{"compound": "LiGaS2(110)", "space_group": "Pna2_1", "system": "10.1 Å thick film", "method": "HSE06@PBE", "calculated band gap Eg [eV]": 2.98, "measured": "bulk LiGaS2 (Pna21): band gap = 4.15 eV"}
{"compound": "NaSrAs", "space_group": "P-62m", "system": "Se-for-As substitution (next to 6 Na and 3 Sr), substitution level 1/9", "method": "HSE", "calculated largest spacing between adjacent energy levels near the Fermi level [eV]": 1.019, "calculated energy gap between occupied and unoccupied states [eV]": 0.000, "M_tot per cell [μB]": 1, "largest single-site spin moment (m_max) [μB]": 0.014}
{"compound": "CuPt-type GaAs0.5Sb0.5", "system": "neutral interstitial As, relative to the pure elements, supercell of 28 atoms", "method": "PBE+D3", "remark": "doubtful: it includes the strain energy of another functional's geometry", "E_form [eV]": 2.72}
{"compound": "Ga5AlN6", "space_group": "P31m", "system": "(10-10) surface, 14.4 Å film", "method": "HSE06@PBE", "EA [eV]": 3.59}